compound	symmetry	case	method	remark	result
potassium lead tin arsenide (K<sub>2</sub>PbSnAs<sub>2</sub>)	P3m1, #156	(11-20) surface, 6.3 Å thick layer	r2SCAN+rVV10+SOC	doubtful: it includes the strain energy of another functional's geometry	surface energy 0.5 J/m²
Mg-Ga compound Mg<sub>2</sub>Ga	P-62m, #189	Sn<sub>Mg</sub> defect (13-fold site), site fraction 1/18	r2SCAN+rVV10	doubtful	density of states within about 0.4 eV of the Fermi level 0.307 states/eV per atom
Ca-Pd-Ag compound Ca<sub>3</sub>Pd<sub>2</sub>Ag<sub>7</sub>	C2/m, #12	neutral V<sub>Pd</sub> defect, 36-atom supercell, elemental reference states	HSE06	doubtful: it includes the strain energy of another functional's geometry	defect formation energy 1.2 eV
Sr2AlNbO6	Fm-3m	Mo substituting for Al, 1 in 4	LDA	doubtful: the moment doesn't fit the electron count, so bands are partly filled on this k-mesh	net spin moment of the cell 2.332 μB; largest spin moment on one atom 1.423 μB
zirconium vanadium telluride (ZrVTe<sub>4</sub>)	P2/m, #10	sheet, 1-layer	rVV10	-	work function 5.1 eV
AuAgIn	I4mm	neutral In vacancy, 27-atom cell	r2SCAN+D3(BJ)	-	density of states within about 0.4 eV of the Fermi level 0.303 states/eV per atom
Hf<sub>3</sub>PTe<sub>3</sub>	P2<sub>1</sub>/m, #11	Se<sub>Te</sub> defect (4-fold site), site fraction 1/12	r2SCAN+D3(BJ)-ATM+SOC	doubtful: it includes the strain energy of another functional's geometry	substitution energy -0.8 eV
Ga3B2P5	R3m	neutral B vacancy (site 2 of 2), 30-atom cell, from the pure elements	HSE06	doubtful: it includes the strain energy of another functional's geometry	defect formation energy 2.2 eV
magnesium niobium oxide (Mg<sub>2</sub>Nb<sub>2</sub>O<sub>7</sub>)	C2/m, #12	(110) surface, 10.4 Å thick layer	r2SCAN	-	surface energy 0.7 J/m²
Co-Pt-Ni compound CoPtNi<sub>5</sub>	R3m, #160	(11-20) surface, 6.4 Å thick layer	EAM (force field)	-	surface energy 2.2 J/m²
Sc-Zr-Cu compound ScZrCu<sub>10</sub>	Pmmm, #47	neutral V<sub>Cu</sub> defect (site 1 of 5), 24-atom supercell	PBEsol	-	density of states within about 0.4 eV of the Fermi level 0.634 states/eV per atom
1T-VS<sub>2</sub>	P-3m1, #164	-	rVV10	-	density of states within about 0.4 eV of the Fermi level 0.620 states/eV per atom; spin polarisation near the Fermi level 11.96 %; largest spin moment on one atom 0.587 μB